Calculated properties

[r²SCAN] low-density a-InGaZnO4 model with ρ = 4.75 g·cm⁻³, Ga atom (neighbours O at 1.82, 1.84, 1.97 and 2.02 Å; H at 1.95 Å; nearest metal Zn at 2.89 Å; 1.95 Å from the defect) at interstitial H (charge 0; as H on metal; nearest metals Zn at 1.7 Å, Ga at 2.0 Å, Zn at 3.3 Å, Zn at 3.7 Å and In at 3.7 Å) (remark: a learned potential made the glass; the structure isn't a minimum in HSE06; this form is never the stable one in HSE06): local s spin magnetization inside the PAW sphere = -0.006 electrons, p-electron spin moment of the atom within its PAW sphere = -0.001 electrons, d-projected spin population within the atomic PAW sphere = 0.013 electrons